First-principles data

| compound | symmetry | system | theory | remark | configuration-coordinate difference ΔQ between the q = +3 and q = +2 equilibrium geometries [amu^½ Å] | maximum ionic displacement between the +3 and +2 charge states [angstrom] |
|---|---|---|---|---|---|---|
| 4H-silicon carbide | P63mc | B_C–V_Si pair, at the h site of Si and the k site of C, spin moment 0 μB in charge state +3 and 1 μB in charge state +2 | HISS | it has rearranged away from the named sites; the spin is unsure; may be a broken-symmetry spin state; one charge is never the lowest (negative U) | 0.97 | 0.14 |